Compound, Case, Theory, Remark, k_B T² d ln k/dT for the reaction from the adsorbed state at 250 °C [eV], Base-10 logarithm of the unimolecular rate constant from the adsorbed state in s⁻¹ at 250 °C, log10(k_rev/s⁻¹) at 250 °C, lg of the reactive collision probability at the surface at 250 °C
Cl-terminated α-cristobalite SiO2(101) (4.9 Cl/nm²), "reaction Ru(tmm)(CO)3 → Ru(tmm)(CO)2* + CO (Ru(tmm)(CO)3 = tricarbonyl(trimethylenemethane)ruthenium), lateral cell area 1.63 nm², under 10 Pa of gas", transition-state theory on optB88-vdW//r²SCAN+rVV10, r2SCAN+rVV10 missed its lab check on sticking probabilities, 1.72, -2.3, 10.6, -14.8